Computed values

Within LDA on r²SCAN+rVV10 geometries, a free-standing (011) slab of polar orthorhombic (Pca21) Hf0.5Zr0.5O2 with 3 cation layers (polar axis c, Hf and Zr in alternate planes, bare, faces named by its polarization as cut) (remark: not checked against measurements; the film left that phase as it relaxed, and what it became depends on the search) is found to have a surface excess energy per unit area relative to the parent crystal, averaged over both sides of 1.671 J m-2, an excess energy over the monoclinic bulk crystal (space group P21/c) of 1346.5 meV per cation and a vacuum level offset ΔE_vac (positive polar face minus negative polar face) of -1.31 eV. a free-standing (001) slab of polar orthorhombic (Pca21) HfO2 with 2 cation layers (polar axis c, in-plane lattice relaxed, with areas as cut, bare, faces named by its polarization as cut) was studied in LDA on r²SCAN+rVV10 geometries (remark: not checked against measurements; the film left that phase as it relaxed, and what it became depends on the search), where its surface excess energy per unit area relative to the parent crystal, averaged over both sides equals 1.023 J m-2, its excess energy over the monoclinic bulk crystal (space group P21/c) equals 885.1 meV per cation and its vacuum level offset ΔE_vac (positive polar face minus negative polar face) equals 0.00 eV.